Relaxed structures from a DFT study of P on S's site in Ge4SeS3 (P-1)

They can include metastable forms and reference structures, such as a clean host or a free molecule. Learned potentials proposed many of the starting structures, and made any amorphous part.

A periodic cell (Ge32PS23Se8, charge +1), relaxed in HSE06:
64
Lattice="2.3529 -11.3034 -0.0003 -11.5463 -0.0593 -0.0006 -3.515 2.8268 -10.6645" pbc="T T T"
Ge -1.392 -7.338 -10.001
Ge -2.326 -1.705 -9.459
Ge -6.806 -7.442 -9.41
Ge -8.081 -1.836 -9.384
Ge -11.423 1.03 -9.409
Ge -5.738 1.023 -9.407
Ge -10.187 -4.755 -9.252
Ge -4.473 -4.597 -9.326
S -13.866 0.667 -9.229
S -9.184 -7.865 -9.083
S -3.582 -7.868 -9.139
S -6.825 -5.022 -9.052
S -4.678 -2.171 -9.096
S -8.098 0.592 -9.07
S -10.453 -2.318 -9.039
P -12.474 -5.469 -8.572
Se -0.578 -7.239 -7.187
S -5.098 0.634 -7.051
S -4.047 -4.973 -6.952
S -10.922 0.606 -7.048
Se -6.346 -7.814 -6.921
S -9.558 -5.069 -6.948
Se -7.535 -2.172 -6.904
Se -1.871 -1.873 -6.921
Ge -2.762 0.954 -6.915
Ge -9.605 -7.429 -6.733
Ge -3.819 -7.398 -6.735
Ge -7.225 -4.69 -6.669
Ge -10.844 -1.771 -6.717
Ge -5.032 -1.772 -6.722
Ge -8.562 0.957 -6.714
Ge -1.788 -4.444 -6.429
Ge -4.146 -9.524 -3.966
Ge -11.049 -3.918 -3.959
Ge -8.855 -1.173 -3.965
Ge -9.866 -9.572 -3.925
Ge -7.674 -6.806 -3.928
Ge -1.952 -6.713 -3.911
Ge -5.339 -3.871 -3.937
Ge -3.11 -1.072 -3.939
Se -10.965 -6.447 -3.761
S -1.775 -9.116 -3.679
Se -5.172 -6.402 -3.721
Se -12.126 -0.786 -3.743
Se -6.355 -0.747 -3.742
S -7.52 -9.211 -3.618
S -8.685 -3.567 -3.627
S -2.964 -3.464 -3.634
S -4.587 -9.203 -1.599
S -8.097 -6.382 -1.571
S -2.295 -6.317 -1.558
S -5.791 -3.541 -1.574
S -0.009 -3.547 -1.586
S -9.245 -0.732 -1.598
S -3.507 -0.636 -1.597
S 1.101 -9.114 -1.533
Ge -6.957 -9.625 -1.284
Ge -1.343 -9.533 -1.321
Ge -10.48 -6.721 -1.296
Ge -8.168 -3.957 -1.28
Ge -2.403 -3.911 -1.282
Ge -11.605 -1.198 -1.285
Ge -5.871 -1.12 -1.255
Ge -4.677 -6.78 -1.227

A periodic cell (Ge32PS23Se8, net moment 1 μB), relaxed in HSE06:
64
Lattice="2.3529 -11.3034 -0.0003 -11.5463 -0.0593 -0.0006 -3.515 2.8268 -10.6645" pbc="T T T"
Ge -1.067 -7.405 -9.471
Ge -6.849 -7.434 -9.419
Ge -10.325 -4.582 -9.429
Ge -4.517 -4.613 -9.363
Ge -8.051 -1.762 -9.442
Ge -2.258 -1.747 -9.394
Ge -11.468 1.012 -9.382
Ge -5.688 1.034 -9.379
P -12.683 -5.045 -9.23
S -9.213 -7.876 -9.081
S -3.432 -7.859 -9.099
S -6.878 -5.013 -9.069
S -10.404 -2.204 -9.081
S -4.612 -2.208 -9.058
S -13.856 0.597 -9.091
S -8.083 0.644 -9.085
S -9.749 -5.034 -7.11
Se -0.568 -7.777 -6.983
S -3.953 -5.026 -7.045
Se -7.529 -2.156 -6.967
S -10.936 0.621 -7.028
S -5.15 0.642 -7.027
Se -6.334 -7.805 -6.942
Se -1.754 -2.141 -6.934
Ge -1.575 -4.664 -6.831
Ge -9.621 -7.418 -6.723
Ge -3.811 -7.422 -6.742
Ge -7.391 -4.674 -6.721
Ge -10.804 -1.777 -6.694
Ge -5.025 -1.749 -6.697
Ge -8.568 0.973 -6.715
Ge -2.778 1.002 -6.72
Ge -9.934 -9.501 -3.953
Ge -4.119 -9.487 -3.988
Ge -1.856 -6.732 -3.988
Ge -11.124 -3.946 -3.976
Ge -5.342 -3.839 -3.954
Ge -3.104 -1.088 -3.953
Ge -7.747 -6.76 -3.92
Ge -8.887 -1.132 -3.95
Se -12.141 -0.735 -3.767
Se -6.37 -0.713 -3.751
S -1.756 -9.137 -3.663
Se -5.226 -6.357 -3.675
S -8.752 -3.528 -3.652
S -7.564 -9.15 -3.621
Se -10.97 -6.403 -3.611
S -2.982 -3.482 -3.636
S -4.608 -9.18 -1.616
S 1.17 -9.223 -1.571
S -8.04 -6.31 -1.553
S -2.351 -6.3 -1.622
S -5.829 -3.503 -1.605
S -0.065 -3.484 -1.623
S -9.275 -0.678 -1.595
S -3.497 -0.657 -1.595
Ge -6.989 -9.574 -1.29
Ge -1.217 -9.542 -1.309
Ge -8.218 -3.906 -1.312
Ge -2.429 -3.893 -1.308
Ge -11.663 -1.123 -1.27
Ge -5.865 -1.091 -1.27
Ge -4.677 -6.785 -1.223
Ge -10.266 -6.952 -0.764

A periodic cell (Ge32PS23Se8, charge -1), relaxed in HSE06:
64
Lattice="2.3529 -11.3034 -0.0003 -11.5463 -0.0593 -0.0006 -3.515 2.8268 -10.6645" pbc="T T T"
Ge -1.116 -7.393 -9.484
Ge -6.892 -7.426 -9.419
Ge -10.319 -4.622 -9.441
Ge -8.064 -1.76 -9.435
Ge -2.231 -1.768 -9.359
Ge -11.475 1.039 -9.372
Ge -5.722 1.067 -9.379
Ge -4.506 -4.629 -9.323
P -12.717 -5.033 -9.225
S -9.253 -7.858 -9.059
S -3.493 -7.842 -9.079
S -6.903 -5.007 -9.092
S -10.415 -2.184 -9.09
S -4.596 -2.211 -9.064
S -13.853 0.585 -9.089
S -8.102 0.652 -9.07
S -9.784 -5.008 -7.063
Se -0.618 -7.764 -6.979
S -4.004 -5.007 -7.007
Se -7.53 -2.144 -6.95
S -10.949 0.623 -7.024
S -5.159 0.636 -7.036
Se -6.386 -7.788 -6.933
Ge -1.608 -4.659 -6.852
Se -1.753 -2.122 -6.903
Ge -9.682 -7.382 -6.67
Ge -3.868 -7.408 -6.712
Ge -7.418 -4.674 -6.739
Ge -10.788 -1.78 -6.724
Ge -5.023 -1.755 -6.713
Ge -8.593 0.995 -6.712
Ge -2.792 1.023 -6.732
Ge -4.11 -9.493 -3.956
Ge -1.82 -6.742 -4
Ge -11.078 -3.973 -4.002
Ge -5.309 -3.859 -3.965
Ge -3.094 -1.096 -3.961
Ge -9.94 -9.506 -3.927
Ge -7.724 -6.751 -3.907
Ge -8.881 -1.146 -3.949
Se -5.184 -6.381 -3.759
Se -12.14 -0.747 -3.77
Se -6.368 -0.724 -3.751
S -1.74 -9.158 -3.654
Se -10.909 -6.435 -3.696
S -2.951 -3.487 -3.657
S -7.563 -9.151 -3.641
S -8.708 -3.536 -3.65
S -4.618 -9.162 -1.605
S 1.179 -9.239 -1.551
S -2.293 -6.312 -1.634
S -5.794 -3.504 -1.605
S -0.025 -3.494 -1.639
S -9.276 -0.683 -1.598
S -3.493 -0.668 -1.597
S -7.978 -6.331 -1.527
Ge -7.005 -9.57 -1.304
Ge -1.216 -9.55 -1.304
Ge -4.654 -6.73 -1.273
Ge -8.178 -3.927 -1.301
Ge -2.385 -3.914 -1.322
Ge -11.657 -1.143 -1.272
Ge -5.857 -1.096 -1.27
Ge -10.242 -6.944 -0.756

A periodic cell (Ge32PS23Se8, charge +3), relaxed in HSE06:
64
Lattice="2.3529 -11.3034 -0.0003 -11.5463 -0.0593 -0.0006 -3.515 2.8268 -10.6645" pbc="T T T"
Ge -1.614 -7.328 -10.324
Ge -2.354 -1.674 -9.465
Ge -5.781 0.961 -9.465
Ge -6.817 -7.438 -9.434
Ge -4.538 -4.545 -9.39
Ge -8.091 -1.9 -9.382
Ge -10.183 -4.897 -9.27
Ge -11.415 0.989 -9.348
S -3.563 -7.937 -9.248
S -13.864 0.698 -9.167
S -6.862 -5.011 -9.059
S -4.708 -2.137 -9.09
S -8.124 0.559 -9.102
S -9.16 -7.901 -9.044
S -10.457 -2.456 -9.037
P -12.413 -5.876 -8.587
S -5.19 0.697 -7.127
Se -6.29 -7.843 -6.952
Se -0.494 -7.458 -7.023
S -9.582 -5.147 -6.976
S -4.075 -4.994 -7.014
Se -1.845 -2.014 -6.961
S -10.915 0.54 -7.005
Se -7.556 -2.174 -6.894
Ge -2.866 1.149 -6.904
Ge -3.791 -7.403 -6.763
Ge -9.481 -7.501 -6.692
Ge -7.247 -4.697 -6.677
Ge -10.829 -1.866 -6.721
Ge -5.056 -1.718 -6.716
Ge -8.533 0.914 -6.735
Ge -1.857 -4.492 -6.533
Ge -4.174 -9.499 -3.959
Ge -8.809 -1.183 -4.049
Ge -3.085 -1.031 -3.976
Ge -9.79 -9.531 -3.936
Ge -7.666 -6.764 -3.91
Ge -1.948 -6.653 -3.893
Ge -11.036 -3.846 -3.91
Ge -5.331 -3.843 -3.944
Se -10.969 -6.387 -3.691
Se -5.17 -6.376 -3.706
S -2.93 -3.433 -3.679
Se -6.328 -0.723 -3.744
S -7.482 -9.174 -3.55
S -1.809 -9.051 -3.641
S -8.677 -3.562 -3.636
Se -12.097 -0.709 -3.57
S -4.598 -9.192 -1.574
S -8.091 -6.342 -1.552
S -5.758 -3.538 -1.574
S -9.153 -0.746 -1.596
S -3.527 -0.609 -1.634
S 1.037 -9.006 -1.502
S -2.319 -6.254 -1.548
S -0.009 -3.424 -1.469
Ge -1.435 -9.528 -1.299
Ge -8.137 -3.918 -1.269
Ge -2.469 -3.828 -1.304
Ge -6.92 -9.65 -1.245
Ge -4.701 -6.741 -1.217
Ge -10.463 -6.569 -1.242
Ge -11.407 -1.136 -1.229
Ge -5.867 -1.13 -1.239

A periodic cell (Ge32PS23Se8, charge +2, net moment 1 μB), relaxed in DD-RSH-CAM:
64
Lattice="2.3529 -11.3034 -0.0003 -11.5463 -0.0593 -0.0006 -3.515 2.8268 -10.6645" pbc="T T T"
Ge -1.497 -7.31 -10.2
Ge -2.346 -1.69 -9.469
Ge -6.806 -7.443 -9.435
Ge -4.501 -4.562 -9.366
Ge -8.084 -1.878 -9.393
Ge -11.43 1.005 -9.388
Ge -5.77 0.99 -9.445
S -3.567 -7.899 -9.197
Ge -10.191 -4.845 -9.233
S -13.88 0.689 -9.201
S -9.167 -7.885 -9.063
S -6.836 -5.016 -9.054
S -4.693 -2.147 -9.094
S -8.127 0.572 -9.096
S -10.445 -2.415 -9.024
P -12.441 -5.68 -8.517
Se -0.501 -7.38 -7.052
S -5.17 0.704 -7.088
S -4.063 -4.982 -6.988
S -10.935 0.568 -7.033
Se -6.316 -7.825 -6.94
S -9.538 -5.124 -6.946
Se -7.532 -2.169 -6.901
Se -1.839 -1.99 -6.95
Ge -2.853 1.197 -6.932
Ge -3.795 -7.401 -6.762
Ge -9.49 -7.489 -6.699
Ge -7.205 -4.691 -6.659
Ge -10.833 -1.825 -6.7
Ge -5.031 -1.713 -6.708
Ge -8.562 0.93 -6.727
Ge -1.831 -4.468 -6.441
Ge -4.161 -9.509 -3.97
Ge -11.05 -3.902 -3.952
Ge -8.841 -1.168 -4.008
Ge -3.089 -1.042 -3.976
Ge -9.834 -9.564 -3.937
Ge -7.677 -6.782 -3.922
Ge -1.949 -6.687 -3.915
Ge -5.346 -3.85 -3.941
S -1.791 -9.083 -3.661
Se -10.966 -6.432 -3.731
Se -5.174 -6.385 -3.701
S -2.958 -3.443 -3.668
Se -12.096 -0.765 -3.684
Se -6.339 -0.736 -3.746
S -7.508 -9.19 -3.588
S -8.691 -3.563 -3.645
S -4.59 -9.2 -1.584
S -8.103 -6.356 -1.561
S -2.321 -6.293 -1.561
S -5.783 -3.535 -1.57
S -9.196 -0.741 -1.597
S -3.504 -0.619 -1.619
S 1.065 -9.043 -1.504
S -0.008 -3.536 -1.549
Ge -6.94 -9.641 -1.263
Ge -1.391 -9.531 -1.297
Ge -10.484 -6.625 -1.263
Ge -8.165 -3.928 -1.281
Ge -2.431 -3.874 -1.299
Ge -4.695 -6.766 -1.205
Ge -11.514 -1.196 -1.25
Ge -5.861 -1.116 -1.241

A periodic cell (Ge32PS23Se8, charge +1), relaxed in DD-RSH-CAM:
64
Lattice="2.3529 -11.3034 -0.0003 -11.5463 -0.0593 -0.0006 -3.515 2.8268 -10.6645" pbc="T T T"
Ge -1.392 -7.339 -10.013
Ge -2.327 -1.704 -9.469
Ge -6.806 -7.442 -9.419
Ge -8.083 -1.836 -9.393
Ge -11.422 1.027 -9.416
Ge -5.734 1.02 -9.409
Ge -10.184 -4.758 -9.257
Ge -4.471 -4.597 -9.331
S -13.867 0.67 -9.233
S -9.185 -7.866 -9.085
S -3.583 -7.872 -9.142
S -6.826 -5.021 -9.056
S -4.68 -2.17 -9.099
S -8.099 0.593 -9.075
S -10.456 -2.32 -9.044
P -12.479 -5.465 -8.576
Se -0.581 -7.241 -7.192
S -4.049 -4.973 -6.951
S -10.921 0.604 -7.048
S -5.097 0.635 -7.047
Se -6.348 -7.812 -6.92
S -9.557 -5.072 -6.947
Se -7.537 -2.171 -6.904
Se -1.875 -1.867 -6.918
Ge -2.757 0.955 -6.911
Ge -9.606 -7.434 -6.729
Ge -3.815 -7.399 -6.732
Ge -7.223 -4.693 -6.664
Ge -10.843 -1.774 -6.714
Ge -5.029 -1.77 -6.718
Ge -8.56 0.955 -6.711
Ge -1.789 -4.444 -6.421
Ge -4.147 -9.521 -3.971
Ge -11.05 -3.917 -3.962
Ge -8.858 -1.172 -3.969
Ge -9.867 -9.57 -3.932
Ge -7.676 -6.806 -3.932
Ge -1.957 -6.71 -3.914
Ge -5.342 -3.87 -3.94
Ge -3.111 -1.07 -3.944
Se -10.964 -6.45 -3.764
S -1.776 -9.114 -3.683
Se -5.169 -6.404 -3.72
Se -12.123 -0.788 -3.742
Se -6.354 -0.748 -3.741
S -7.521 -9.21 -3.617
S -8.684 -3.568 -3.626
S -2.965 -3.464 -3.635
S -4.583 -9.205 -1.596
S -8.096 -6.384 -1.568
S -2.291 -6.316 -1.554
S -0.007 -3.551 -1.58
S -5.789 -3.543 -1.568
S -9.243 -0.732 -1.595
S -3.504 -0.634 -1.595
S 1.1 -9.114 -1.532
Ge -6.957 -9.623 -1.277
Ge -1.346 -9.53 -1.317
Ge -10.481 -6.719 -1.289
Ge -8.168 -3.957 -1.272
Ge -2.404 -3.909 -1.274
Ge -11.604 -1.199 -1.275
Ge -4.676 -6.78 -1.216
Ge -5.868 -1.12 -1.245

A periodic cell (Ge32PS23Se8, net moment 1 μB), relaxed in DD-RSH-CAM:
64
Lattice="2.3529 -11.3034 -0.0003 -11.5463 -0.0593 -0.0006 -3.515 2.8268 -10.6645" pbc="T T T"
Ge -1.069 -7.41 -9.479
Ge -8.053 -1.762 -9.451
Ge -6.851 -7.434 -9.428
Ge -10.317 -4.585 -9.437
Ge -4.515 -4.614 -9.367
Ge -2.259 -1.747 -9.402
Ge -11.467 1.01 -9.387
Ge -5.687 1.031 -9.384
P -12.683 -5.045 -9.228
S -9.216 -7.876 -9.085
S -3.435 -7.861 -9.101
S -6.877 -5.011 -9.073
S -10.407 -2.204 -9.084
S -4.614 -2.208 -9.061
S -13.858 0.598 -9.096
S -8.085 0.646 -9.091
S -9.749 -5.035 -7.109
Se -0.57 -7.775 -6.983
S -3.955 -5.027 -7.044
Se -7.531 -2.154 -6.969
S -10.935 0.621 -7.027
S -5.15 0.642 -7.026
Se -6.335 -7.802 -6.942
Se -1.756 -2.137 -6.933
Ge -1.577 -4.663 -6.822
Ge -9.618 -7.42 -6.719
Ge -3.809 -7.424 -6.737
Ge -7.39 -4.676 -6.718
Ge -10.801 -1.779 -6.689
Ge -5.023 -1.75 -6.692
Ge -8.567 0.972 -6.712
Ge -2.776 1 -6.717
Ge -9.936 -9.5 -3.957
Ge -4.121 -9.486 -3.991
Ge -1.859 -6.732 -3.993
Ge -11.124 -3.943 -3.979
Ge -5.343 -3.838 -3.957
Ge -8.89 -1.129 -3.954
Ge -3.106 -1.086 -3.957
Ge -7.751 -6.757 -3.926
Se -12.138 -0.737 -3.768
Se -6.368 -0.715 -3.751
S -1.756 -9.138 -3.663
Se -5.225 -6.359 -3.675
S -8.752 -3.527 -3.653
S -7.564 -9.148 -3.622
Se -10.967 -6.405 -3.612
S -2.983 -3.482 -3.636
S -4.606 -9.181 -1.611
S 1.17 -9.223 -1.568
S -8.039 -6.308 -1.551
S -2.346 -6.3 -1.621
S -5.828 -3.505 -1.601
S -0.064 -3.485 -1.619
S -9.273 -0.679 -1.591
S -3.494 -0.658 -1.591
Ge -6.99 -9.573 -1.285
Ge -1.217 -9.542 -1.304
Ge -8.219 -3.905 -1.306
Ge -2.43 -3.893 -1.302
Ge -11.663 -1.122 -1.262
Ge -5.864 -1.09 -1.261
Ge -4.674 -6.783 -1.215
Ge -10.267 -6.949 -0.756

A periodic cell (Ge32PS23Se8, charge -1), relaxed in DD-RSH-CAM:
64
Lattice="2.3529 -11.3034 -0.0003 -11.5463 -0.0593 -0.0006 -3.515 2.8268 -10.6645" pbc="T T T"
Ge -1.118 -7.397 -9.493
Ge -6.894 -7.426 -9.429
Ge -10.315 -4.622 -9.446
Ge -8.065 -1.759 -9.446
Ge -2.232 -1.77 -9.367
Ge -11.474 1.037 -9.379
Ge -5.721 1.064 -9.385
Ge -4.503 -4.63 -9.328
P -12.719 -5.033 -9.225
S -9.257 -7.859 -9.062
S -3.496 -7.844 -9.081
S -6.903 -5.005 -9.097
S -10.417 -2.184 -9.094
S -4.597 -2.212 -9.067
S -13.855 0.585 -9.093
S -8.104 0.654 -9.075
S -9.781 -5.007 -7.061
Se -0.621 -7.764 -6.979
S -4.004 -5.007 -7.005
Se -7.532 -2.141 -6.951
S -10.949 0.622 -7.025
S -5.158 0.635 -7.035
Se -6.388 -7.786 -6.934
Se -1.755 -2.12 -6.902
Ge -1.609 -4.658 -6.842
Ge -9.68 -7.383 -6.665
Ge -3.866 -7.409 -6.707
Ge -7.414 -4.674 -6.736
Ge -10.785 -1.782 -6.719
Ge -5.021 -1.756 -6.708
Ge -8.591 0.994 -6.709
Ge -2.791 1.02 -6.728
Ge -4.112 -9.493 -3.96
Ge -1.822 -6.743 -4.005
Ge -11.078 -3.97 -4.004
Ge -5.311 -3.858 -3.968
Ge -8.883 -1.143 -3.954
Ge -3.096 -1.094 -3.965
Ge -9.941 -9.506 -3.931
Ge -7.726 -6.749 -3.912
Se -5.182 -6.385 -3.76
Se -12.137 -0.749 -3.77
Se -6.366 -0.726 -3.751
S -1.74 -9.159 -3.655
Se -10.905 -6.438 -3.697
S -8.708 -3.535 -3.651
S -2.952 -3.486 -3.657
S -7.563 -9.15 -3.641
S -4.617 -9.163 -1.6
S -2.291 -6.312 -1.633
S -5.793 -3.504 -1.599
S -0.023 -3.495 -1.635
S -9.274 -0.682 -1.595
S -3.491 -0.668 -1.594
S 1.179 -9.24 -1.549
S -7.976 -6.329 -1.526
Ge -7.006 -9.568 -1.298
Ge -1.217 -9.548 -1.298
Ge -4.653 -6.731 -1.264
Ge -8.179 -3.925 -1.295
Ge -2.386 -3.912 -1.316
Ge -11.656 -1.141 -1.262
Ge -5.855 -1.095 -1.26
Ge -10.245 -6.94 -0.755

A periodic cell (Ge32PS23Se8, charge +3), relaxed in DD-RSH-CAM with forces of up to 0.11 eV/Å left:
64
Lattice="2.3529 -11.3034 -0.0003 -11.5463 -0.0593 -0.0006 -3.515 2.8268 -10.6645" pbc="T T T"
Ge -1.568 -7.312 -10.29
Ge -2.367 -1.671 -9.492
Ge -5.771 0.959 -9.463
Ge -6.812 -7.445 -9.446
Ge -4.527 -4.554 -9.392
Ge -8.093 -1.902 -9.392
Ge -11.418 0.988 -9.366
Ge -10.211 -4.885 -9.255
S -3.546 -7.94 -9.231
S -13.869 0.705 -9.18
S -9.159 -7.9 -9.053
S -6.851 -5.017 -9.057
S -4.713 -2.146 -9.1
S -8.121 0.56 -9.106
S -10.46 -2.465 -9.027
P -12.429 -5.821 -8.528
S -5.187 0.696 -7.114
Se -6.291 -7.84 -6.955
Se -0.478 -7.444 -7.011
S -9.557 -5.153 -6.978
S -4.079 -4.999 -7.007
Se -1.851 -2.018 -6.972
S -10.927 0.55 -7.013
Se -7.553 -2.178 -6.895
Ge -2.864 1.165 -6.909
Ge -3.782 -7.41 -6.763
Ge -9.463 -7.51 -6.694
Ge -7.228 -4.702 -6.666
Ge -10.841 -1.852 -6.7
Ge -5.051 -1.719 -6.708
Ge -8.544 0.914 -6.733
Ge -1.874 -4.479 -6.472
Ge -4.175 -9.495 -3.971
Ge -8.819 -1.173 -4.047
Ge -3.085 -1.023 -3.987
Ge -9.792 -9.543 -3.949
Ge -7.667 -6.764 -3.921
Ge -1.937 -6.661 -3.911
Ge -11.041 -3.863 -3.924
Ge -5.349 -3.832 -3.939
Se -10.963 -6.4 -3.7
Se -5.172 -6.366 -3.69
S -2.948 -3.428 -3.689
Se -6.326 -0.722 -3.748
S -7.481 -9.17 -3.554
S -1.807 -9.052 -3.643
S -8.685 -3.561 -3.644
Se -12.089 -0.733 -3.608
S -4.596 -9.198 -1.574
S -8.099 -6.341 -1.559
S -2.33 -6.262 -1.566
S -5.77 -3.531 -1.561
S -9.148 -0.746 -1.602
S -3.514 -0.601 -1.635
S 1.038 -9 -1.5
S -0.011 -3.465 -1.491
Ge -1.423 -9.522 -1.285
Ge -8.152 -3.913 -1.271
Ge -2.462 -3.833 -1.31
Ge -6.925 -9.652 -1.24
Ge -4.698 -6.752 -1.2
Ge -10.469 -6.577 -1.244
Ge -11.425 -1.155 -1.231
Ge -5.859 -1.116 -1.232
